When a neutral S-on-Se antisite (site 3 of 3) in Pt5S4Se3Te3 (space group P1) (30-atom cell) is calculated with r2SCAN+D3(BJ)-ATM+SOC, the mean density of states in a window of roughly ±0.4 eV centred on EF is 0.231 states/eV per atom. We ran DFT (PBEsol) on neutral Zr_Ag in tetragonal Zr2AuAg (space group P4mm, No. 99) (periodic cell with 32 atoms) and found that its mean density of states in a window of roughly ±0.4 eV centred on EF is 0.680 states/eV per atom.